formula	system	method	remark	isotropic part of the ¹³⁹La hyperfine tensor [MHz]	¹³⁹La dipolar hyperfine term A_dip (A∥ = A_iso + 2A_dip) [MHz]
A-La₂O₃	oxygen interstitial, charge -1, spin 1/2, about C2h symmetry, nucleus: La with 7 O at 2.35 to 2.72 Å, 4.82 Å from the atom with the most spin, mean of 2 alike	hybrid DFT (HSE06)	this charge is never the stable one; the isotropic part lacks core polarization	37.8	6.83